When CuPdAs (P4/nmm) (on the lattice of RhPdAs) is calculated with DFT-PBEsol, the ρλ product along [001] is 11.17 10⁻¹⁶ Ω m².